Simulation summary

| compound | symmetry | method | result |
|---|---|---|---|
| Ba₃SiO | Pm-3m | r2SCAN+rVV10 | volume per atom 30.4 A^3/atom |
| CrPt₆Al | P4/mmm | r²SCAN | λ_dip (reflectance) 500 nm; reflectivity at the dip 58 % |
| alpha-tellurium(IV) oxide | - | r²SCAN | E(VB) − E(VB−1) 0.07 eV |
| CuAlTeSe | Cc | HSE | theoretical direct band gap 2.17 eV; theoretical SOC-corrected band gap 2.06 eV; theoretical direct gap E_g,dir with spin-orbit coupling included 2.06 eV |